{"compound": "chalcopyrite AgAlTe2", "system": "(100) biaxial strain, ε = -3%", "method": "r2SCAN meta-GGA", "hole mass (harmonic mean over directions) [m_e]": 0.329, "energy relative to the unstrained cell [meV/atom]": 9.616, "mean in-plane stress, positive in tension [GPa]": -1.698}
{"compound": "Sn3S4Se2", "system": "atomically thin sheet", "method": "GGA-PBEsol", "hole mass (harmonic mean over directions) [m_e]": 0.397}
{"compound": "BaAlBO3F2", "space_group": "P63/m", "system": "under 12 GPa pressure", "method": "r2SCAN meta-GGA", "remark": "doubtful: two programs disagree under PBEsol", "hole mass (harmonic mean over directions) [m_e]": 3.709}
{"compound": "ZnGaAlS4", "space_group": "I-4", "method": "GLLB-SC", "hole mass (harmonic mean over directions) [m_e]": 0.584}